Computed values

When B_{Mg} in cubic magnesium monoxide (MgO) (Fm-3m, cubic) (charge 0, spin 1/2, about C3v symmetry, nucleus: Mg with 6 O at 1.96 to 2.13 Å, 4.7 Å from the atom with the most spin, mean of 3 alike) is calculated with DD-PBE0 on HSE06 geometries (remark: the isotropic part lacks core polarization), the A_iso(²⁵Mg) is -2.65 MHz and the ²⁵Mg axial hyperfine parameter b (A∥ = a + 2b) is -0.17 MHz.